Ba3In2O6 (space group I4/mmm) (+2% uniaxial strain along [110]) was studied in r2SCAN, where its average transverse strain equals -0.490 %.
TaMoVCrC2 (space group P4mm) (+2% uniaxial strain along [110]) was studied in r2SCAN, where its average transverse strain equals -0.340 %.
Within r2SCAN, Cd2MgS3 (space group I-4m2) (uniaxial [001] strain of +1.5%) is found to have an average transverse strain of -0.623 %.
Within r2SCAN, Al5As4Sb (space group I-4m2) (uniaxial [001] strain of -1%) is found to have an average transverse strain of 0.328 %.
TiPt2Se4Te2 (space group P-3m1) (-1% uniaxial strain along [11-20]) was studied in r2SCAN+D3(BJ), where its average transverse strain equals 0.387 %.
Within r2SCAN+D3(BJ), In3Te4 (space group R-3m) (uniaxial [1-100] strain of -1.5%) is found to have an average transverse strain of 0.498 %.
Cu5Si (space group P-62m) (-3% uniaxial strain along [11-20]) was studied in r2SCAN, where its average transverse strain equals 1.322 %.
TiSn3S6Te2 (space group P3m1) (-3% uniaxial strain along [11-20]) was studied in r2SCAN+D3(BJ), where its average transverse strain equals 0.803 %.
Within HSE06, CdPb3S5Sn (space group R3m) (uniaxial [0001] strain of +1%) is found to have an average transverse strain of -0.325 %.
Within r2SCAN, BaO3Pd (space group P6_3mc) (uniaxial [11-20] strain of +2.4%) is found to have an average transverse strain of -0.482 %.
Within r2SCAN, Ni2In3 (space group P-3m1) (-0.8% uniaxial strain along [11-20]) is found to have an average transverse strain of 0.240 %.
Within r2SCAN, Ga2In2PSb3 (space group P3m1) (uniaxial [0001] strain of +1.6%) is found to have an average transverse strain of -0.326 %.
delafossite AlCuO2 (space group R-3m) (uniaxial [0001] strain of +1%) was studied in r2SCAN, where its average transverse strain equals -0.212 %.
SnGe4SSe4 (space group R3m) (-2% uniaxial strain along [0001]) was studied in r2SCAN, where its average transverse strain equals 0.393 %.
B7NP6 (space group I-4m2) (-1.2% uniaxial strain along [001]) was studied in HSE06, where its average transverse strain equals 0.228 %.
Within r2SCAN, Al4P3As (space group I-42m) (-1.2% uniaxial strain along [001]) is found to have an average transverse strain of 0.399 %.
alpha-B (uniaxial [11-20] strain of +1.5%) was studied in r2SCAN, where its average transverse strain equals -0.233 %.
Ag3PO4 (space group P-3m1) (+0.5% uniaxial strain along [11-20]) was studied in HSE06, where its average transverse strain equals -0.242 %.
Within r2SCAN, Be2SSe (space group P-4m2) (uniaxial [110] strain of -0.8%) is found to have an average transverse strain of 0.230 %.
Bi2GeTe4 (space group R-3m) (uniaxial [0001] strain of -1.5%) was studied in r2SCAN+rVV10, where its average transverse strain equals 0.339 %.
Within r2SCAN, AlGaN2 (space group R-3m) (uniaxial [0001] strain of +2.25%) is found to have an average transverse strain of -0.216 %.
CuPt-ordered AlInP2 (space group R3m) (uniaxial [0001] strain of -1%) was studied in r2SCAN, where its average transverse strain equals 0.223 %.
Within r2SCAN, anatase O2Ti (uniaxial [001] strain of +1.6%) is found to have an average transverse strain of -0.471 %.
Within r2SCAN, lithium niobate-type GeO3Zn (uniaxial [11-20] strain of -1%) is found to have an average transverse strain of 0.306 %.
ZnSiN2 (space group R-3m) (+0.8% uniaxial strain along [0001]) was studied in PBEsol, where its average transverse strain equals -0.117 %.
Within r2SCAN, BaLa2Mg3 (space group P4/mmm) (uniaxial [110] strain of -3%) is found to have an average transverse strain of 0.671 %.
C3GeSi4 (space group I-42m) (uniaxial [110] strain of -0.5%) was studied in HSE06, where its average transverse strain equals 0.087 %.
wurtzite GaP (space group P6_3mc) (uniaxial [11-20] strain of -0.8%) was studied in r2SCAN, where its average transverse strain equals 0.164 %.
15R-SZn (uniaxial [11-20] strain of +2.4%) was studied in r2SCAN, where its average transverse strain equals -0.704 %.
hexagonal CdSe (uniaxial [11-20] strain of -1.5%) was studied in r2SCAN, where its average transverse strain equals 0.536 %.
Within r2SCAN, w-BN (space group P6_3mc) (uniaxial [11-20] strain of +2.4%) is found to have an average transverse strain of -0.220 %.
BeTe (space group P4_2/mnm) (uniaxial [110] strain of +1%) was studied in r2SCAN, where its average transverse strain equals -0.297 %.